Calculated properties

1. O vacancy in amorphous Ga–Zn–O with a cation ratio Ga:Zn of 1:5, sample #3, 150 atoms: HSE06 hybrid DFT (remark: a learned potential made the glass; not checked against measurements; the RPA puts such levels lower in energy) defect level +2/0 below EC (positive = below the CBM), with each charge state at its minimum-energy site 0.25 eV
2. monoclinic Ga₂O₃, N substitutional on O adjacent to an O monovacancy, charge +2, spin 1/2, on the O site with 4 Ga at a mean 2.01 Å and the O site with 3 Ga at a mean 1.87 Å, about C1 symmetry, nucleus: Ga with 3 O at 1.84 to 1.87 Å and 1 N at 1.89 Å, 1.89 Å from the atom with the most spin: DD-PBE0 on HSE06 geometries (remark: the isotropic part lacks core polarization) gallium-69 contact hyperfine constant -122 MHz, dipolar hyperfine coupling T(⁶⁹Ga) (A∥ = A_iso + 2T) 3.04 MHz
3. InGaZnO4 [P2/m], Al on Zn's site next to interstitial O, Ga and Zn ordered in rows, charge +1, C1 symmetry: r2SCAN meta-GGA O–O bond length at the defect 1.449 Å, mean separation of the defect's aluminum atom from 4 neighbouring oxygen atoms 1.833 Å, net integrated spin magnetization 0 μB
4. hexagonal Hf₅Sn₃ [P6₃/mcm], r2SCAN-relaxed structure: PBEsol + Boltzmann transport with a constant mean free path (remark: the same calculation in r2SCAN missed its lab check) initial slope dρ_H/dB of the ordinary Hall resistivity for B ∥ a at 295 K (negative if electron-like) -2.88 ×10⁻¹⁰ m³/C, low-field ordinary Hall coefficient RH at 295 K for B ∥ c 5.72 ×10⁻¹⁰ m³/C, ordinary ⟨RH⟩ (295 K, B → 0, orientation average) -0.009 ×10⁻¹⁰ m³/C
5. Si₃Ge (space group P-4m2) in which B replaces 3.12% of the Ge atoms (3.8×10²⁰ cm⁻³), ordered alloy, neutral dopants in a periodic supercell, undoped r2SCAN lattice parameters, without SOC: r2SCAN meta-GGA (remark: not checked against measurements) height of the valence-band maximum (VBM) above the Fermi energy 0.185 eV, εc − εF 0.742 eV
6. GaN(0001) (initially 0.75 ML OH + 0.25 ML H₂O filling the Ga top sites) with 2.9 Br atoms per nm² in place of OH, removal of one surface atom as GaBr3(g), 1.05 nm² surface cell: rev-vdW-DF2//r2SCAN+rVV10 (remark: not checked against measurements; a rebuilt layer, which a real surface needn't reach; an upper bound; the polar slab has an unscreened field; the starting surface has a lower form) ΔE_rem (minimum over sites found, any ligands supplied by the surface) 4.92 eV
7. product-side complex on the gas-phase ligand-exchange pathway from Co(CH₂CHCH₂)(CO)₃ + Si₂H₆ to CoH(CO)₃ + CH₂CHCH₂SiH₂SiH₃, singlet state: ωB97X-D3(BJ) distance between the Co and C atoms whose bond is broken in the reaction 2.07 Å, Co-C Mayer bond order (bond broken by the reaction) 1.18, distance between the Si and H atoms whose bond is broken in the reaction 2.76 Å, Si-H Mayer bond order (bond broken by the reaction) 0.00, r_Co–H (bond formed during the reaction) 1.46 Å, Co-H Mayer bond order (bond formed by the reaction) 0.72
8. Σ3 (112) symmetric tilt grain boundary about the [11̄0] axis in CsCl-type RuAl, with Mn substituting for Al, GB solute coverage = 2.29 atoms nm⁻²: r2SCAN meta-GGA (remark: the functionals differ on the solute's moment) μ(Mn solute) 3.02 μB
9. transition state for the gas-phase ligand-exchange reaction SiHCl₃ + Zn(C₂H₅)₂ → SiHCl₂CH₂CH₃ + Zn(C₂H₅)Cl, singlet reaction channel: ωB97X-D3(BJ) bond-forming Zn···Cl distance 2.59 Å, Mayer bond order of the developing zinc–chlorine bond 0.26
10. cubic CoSi₂ [Fm3̄m], neutral Si monovacancy: r2SCAN meta-GGA (remark: not checked against measurements) defect formation energy with the Si chemical potential set to bulk Si 2.34 eV
11. Cl-substituted In₂O₃ (Ia-3, 4.17% of the O sublattice, dopant concentration 1.9×10²¹ cm⁻³), neutral dopants arranged periodically, fixed undoped r2SCAN cell, without spin-orbit interaction: HSE06 on r2SCAN geometries (remark: this method missed its lab check) computed Δ(EC − EV) on doping for the host-like band edges -0.124 eV
12. isolated neutral Ar–Ar atom pair, pair energy minus the sum of the isolated-atom energies, lowest state found: scalar-relativistic CCSD(T) (remark: the same calculation in r2SCAN missed its lab check on noble gases' repulsion below 80 eV) interaction energy at a separation of 2 Å 4.528 eV, interaction energy at a separation of 2.2 Å 2.281 eV, interaction energy at a separation of 2.4 Å 1.111 eV, interaction energy at a separation of 2.6 Å 0.519 eV, interaction energy at a separation of 2.8 Å 0.228 eV, interaction energy at a separation of 3 Å 0.090 eV
13. 4H-SiC, P substitutional on Si adjacent to a Si monovacancy, 4H polytype, charge -2, spin 1/2, on the hexagonal site of Si and the quasi-cubic site of Si, about C1 symmetry, nucleus: C with 4 Si at 1.87 to 1.91 Å, 2.93 Å from the atom with the most spin: r2SCAN on HSE06 geometries N↑ − N↓ in the atom's Voronoi cell 0.031 electrons
14. monoclinic ZrO₂ [P2₁/c], Ti interstitial defect: r2SCAN meta-GGA shortest Ti–O separation, defect charge +3 1.93 Å, shortest Ti–O separation, defect charge +2 1.92 Å, shortest Ti–O separation, defect charge +1 2.01 Å, shortest Ti–O separation, defect charge -1 2.03 Å, shortest Ti–O separation, defect charge -2 2.04 Å
15. reaction MoH2(Cp)* → MoH2* + (Cp)* on Mo/N-terminated β-Mo2N(001): optB88-vdW//rev-vdW-DF2 (remark: the same calculation in rev-vdW-DF2 missed its lab check; no saddle, and the path may rise further) top of the proposed energy profile, referenced to the adsorbed reactant 1.24 eV
16. free-standing (001) slab of polar orthorhombic (Pca21) Hf₀.₅Zr₀.₅O₂ with 6 cation layers, polar axis c, Hf and Zr in alternate planes, at +3% biaxial strain, with 1 × (OH⁻ added on the positive face and H⁺ added on the negative face) per 28 Å² cell: one-shot HSE06 on r2SCAN+rVV10 orbitals and geometries (remark: not checked against measurements; includes the effect of the field from its faces' net charge; rough, as the bare film leaves this phase) total-energy change per pair of compensating surface charges, relative to the bare film, with H₂O consumed (negative if favored) -0.158 eV